1T-TaSe2 in P-3m1, +0.8% uniaxial strain along [11-20] by r²SCAN+D3(BJ) -> electronic DOS in a window of about ±0.2 eV centered on the Fermi energy 0.525 states/eV per atom, mean Fermi velocity ⟨v_F⟩ 5.174 10⁵ m/s, E(ε) − E(0) 0.655 meV/atom, σ (uniaxial, tension positive) 1.061 GPa
CaMgPtGe2 in I-4m2 by r2SCAN -> average volume per atom 19.3 Å³ per atom
Na2MnGeS4 in I-4 by r²SCAN+rVV10 -> total magnetic moment per atom 0.00 Bohr magnetons per atom
Be2Zn2STe3 in Pmm2 by HSE06 (remark: without LO-TO splitting) -> highest-frequency Γ mode without LO–TO splitting 522 cm⁻¹
LuWN3 in Pm by PET-MAD-S 1.6 (machine-learned potential) -> average volume per atom 14.6 Å³ per atom
CsKNa2Te2 in P-3m1 by DD-RSH-CAM -> calculated lowest direct bandgap 3.406 eV
Co2Al2Si in P-3m1, -1% uniaxial strain parallel to [0001] by r2SCAN -> electronic DOS in a window of about ±0.2 eV centered on the Fermi energy 0.587 states/eV per atom, E(ε) − E(0) 1.199 meV/atom, σ (uniaxial, tension positive) -3.009 GPa
IrCu8 in I4/mmm by PET-MAD-S 1.6 (machine-learned potential) -> stiffness matrix element C44 92.48 GPa, Poisson's ratio ν_H in the Hill approximation 0.335, isotropic aggregate V_P 4.619 km/s, transverse acoustic velocity v_T in polycrystalline form 2.301 km/s, Θ_D (elastic) 337.2 K
In2O3 in P63/mmc by r2SCAN -> lowest optical phonon frequency at Γ (imaginary shown as negative) 68.56 cm⁻¹
LiInSb in P-3m1 by PET-MAD-S 1.6 (machine-learned potential) -> K_0 36 GPa
TaFeIr2 in I-4m2 by PET-OMat-S (machine-learned potential) (remark: not the ground state) -> formation energy -0.40 eV atom⁻¹
TiZn5 in P2/m by r²SCAN+D3(BJ)-ATM -> electronic DOS in a window of about ±0.4 eV centered on the Fermi energy 0.429 states/eV per atom
Sc3C2 in R-3c by PET-OMat-S (machine-learned potential) -> average volume per atom 15.3 Å³ per atom
KSrP in F-43m by r2SCAN -> average electron effective mass 0.25 m₀
ordered Ga0.8Al0.2Sb in R3m by r2SCAN (remark: without LO-TO splitting) -> highest-frequency Γ mode without LO–TO splitting 325 cm⁻¹
HfGeO4 in P-421m by PBEsol -> average electron effective mass 0.41 m₀
BeTe in P-3m1 by HSE06+D3(BJ) -> calculated band gap 2.58 eV; vs observed: BeTe (F-43m): band gap = 2.8 eV
SrNa2SiTe4 in I-42m by TASK -> hole conductivity effective mass (directional harmonic mean) 0.792 m₀
TiCoBi in F-43m by vdW-DF3-opt2 -> average volume per atom 17.7 Å³ per atom
Cd2ZnSSe2 in P3m1 by M06-SX -> calculated band gap 1.69 eV
HfNI in P4/nmm, fixed ThNI cell by HSE06+D3(BJ) -> calculated lowest direct bandgap 1.968 eV
Ti2Ge in I4/mcm by r²SCAN+rVV10 -> electronic DOS in a window of about ±0.4 eV centered on the Fermi energy 0.557 states/eV per atom
YScIn2N4 in P2/m, (001)-plane biaxial strain: -1.2% by PBEsol -> E(ε) − E(0) 4.857 meV/atom, average in-plane stress (σ_xx + σ_yy)/2 (tensile > 0) -4.968 GPa
FrNaHgS2 in I-4m2 by PET-MAD-S 1.6+D3(BJ) (machine-learned potential) -> K_0 27 GPa